Simulation summary

Within r2SCAN, the (11-20) surface of LaYBi2 [R-3m] (6.8 Å film) is found to have a surface energy of 1.0 J/m2.

a MoO4Ta(100) slab [Cmmm] (t_film = 13.9 Å) was studied in BEEF-vdW (remark: doubtful: it includes the strain energy of another functional's geometry), where its surface energy equals 0.8 J/m2.

The (11-20) surface of CaSn2Te3 [P-3m1] (8.9 Å film) was studied in PBEsol, where its surface energy equals 0.4 J/m2.

Within MS-B86bl, an Ir2Pt(100) slab [I4/mmm] (t_film = 6.8 Å) (remark: doubtful: it includes the strain energy of another functional's geometry) is found to have a surface energy of 2.8 J/m2.